With r2SCAN, we obtain for an In atom (bonded to 5 O; 3.97 Å from the defect) at an O vacancy (charge 0; the missing O was bonded to 1 In, 1 Ga and 1 Zn; nearest metals Zn at 1.3 Å, Ga at 2.0 Å, In at 2.4 Å, Ga at 3.2 Å and Ga at 3.5 Å) in a-InGaZnO4 model prepared by cooling at 270 K/ps (remark: not checked against measurements; a learned potential made the glass; with the core hole its sign may differ) an initial-state In 1s binding-energy shift (relative to its element's mean in the defect-free film) of -0.32 eV and an initial-state In 1s binding-energy shift (relative to the same atom without the defect) of 0.14 eV.